Compound	System	Theory	Remark	Free energy of reaction (each gas at 1 bar, 25 °C) [eV]	Free energy of reaction (each gas at 1 bar, 400 °C) [eV]	Free energy of reaction (each gas at 1 bar, 900 °C) [eV]
silicon-rich hydrogenated amorphous silicon nitride (SiN:H) with 13% H (modelled as Si52N56H16)	reaction Si-Si + HF → Si-F + H-Si of one molecule with one Si-Si bond, at one 2.34 Å bond picked as typical, with the attacked Si bonded to 3 N and 1 Si, and the leaving Si to 3 N and 1 Si at angles of 94°, 101° and 129° to the bond	r²SCAN+rVV10	this method missed its lab check on reaction energies; the glass is a bond-switching model; other bonds change too	-0.05	0.57	1.39
porous organosilicate glass (SiCOH) with two methyl groups to three Si (modelled as Si27C18O45H54)	reaction Si-O + HF → Si-F + H-O of one molecule with one Si-O bond, at one 1.62 Å bond picked as typical, with the attacked Si bonded to 3 O and 1 C, and the leaving O to 2 Si at an angle of 141° to the bond	r²SCAN+rVV10	this method missed its lab check on reaction energies; the glass is a bond-switching model	0.28	0.82	1.52